[HSE06] hexagonal RbNbCl₃ (P-6m2): theoretical Eg = 2.02 eV
[HSE06 with spin-orbit coupling] rhombohedral CaBi₂Te₄ (R-3m): difference between the direct and fundamental band gaps (HSE06+SOC) = 0.00 eV, HSE06 band gap reduction due to spin-orbit coupling = 1.14 eV
[r²SCAN+U] hexagonal KVCl₃ (P6₃/mmc): total magnetic moment per atom = 0.00 μB/atom
[r2SCAN] tetragonal Ni₃Ga₄ (P4/mmm): formation energy from the elements = -0.35 eV per atom
[r²SCAN+rVV10] cubic MnPd₂Bi (Fm-3m): density = 11.27 g/cm3, energy above the lowest-energy combination of other phases = 125 meV/atom, cohesive energy (E_coh) = 4.02 eV per atom, N(EF) = 0.37 per eV per atom
[r2SCAN] trigonal La₃Au₄InSn₂ (P3m1): total magnetic moment per atom = 0.00 μB/atom
[r²SCAN+U] Mn3Mo3O8 (C2/m): formation energy from the elements = -1.99 eV per atom
[r²SCAN+rVV10] trigonal CsRb₂As (P-3m1): cell volume per atom = 43.2 Å³ per atom
[PBE] rhombohedral Li₂MgMnF₆ (R3): max. atomic moment = 4.16 μ_B, saturation magnetisation μ_0M_s = 0.00 T, energy of the lowest non-ferromagnetic order relative to the ferromagnetic state = -25 meV per magnetic atom
[r²SCAN+rVV10] tetragonal MnTh₂N₂ (I4/mmm): cell volume per atom = 22.0 Å³ per atom
[r2SCAN] tetragonal Na₂WF₈ (I422), no spin: formation energy from the elements = -2.92 eV per atom
[HSE06] hexagonal CsKPd (P6₃/mmc): theoretical direct gap Eg^dir = 0.75 eV
[HSE06] monoclinic LiAl(SO₄)₂ (C2): cell volume per atom = 15.2 Å³ per atom
[r2SCAN] Fe3Be2Ge (P-3m1), no spin: formation energy from the elements = 0.23 eV per atom
[r2SCAN] cubic Hg₃MnTe₄ (P-43m): density = 7.03 g/cm3, energy above the lowest-energy combination of other phases = 6 meV/atom, cohesive energy (E_coh) = 2.00 eV per atom
[r2SCAN] orthorhombic UMnC₂ (Pnma): density = 11.20 g/cm3, energy above the lowest-energy combination of other phases = 45 meV/atom, cohesive energy (E_coh) = 6.15 eV per atom, N(EF) = 0.67 per eV per atom
[PBE] tetragonal SrGd₂Mg₂ (I4/mmm): formation energy from the elements = -0.04 eV per atom
[r2SCAN] NbCo2Pt (I-4m2): theoretical Eg = 0.00 eV
[HSEsol] orthorhombic Rb₂LiScP₂ (Ibam): formation energy from the elements = -0.87 eV per atom
[r2SCAN] cubic ScAuSb (F-43m): density = 8.63 g/cm3, energy above the lowest-energy combination of other phases = 178 meV/atom, cohesive energy (E_coh) = 3.96 eV per atom, N(EF) = 0.80 per eV per atom
[r²SCAN+U] Mn2FeF7 (C2/m): theoretical direct gap Eg^dir = 1.49 eV
[PBEsol] triclinic ZnTh₂HfP₂N₈ (P1): cell volume per atom = 13.4 Å³ per atom
[r2SCAN] tetragonal CrFeCoGe (I-4m2): density = 8.42 g/cm3, energy above the lowest-energy combination of other phases = 169 meV/atom, cohesive energy (E_coh) = 4.14 eV per atom, N(EF) = 0.39 per eV per atom
[r2SCAN] PtSiS (Pc): total magnetic moment per atom = 0.00 μB/atom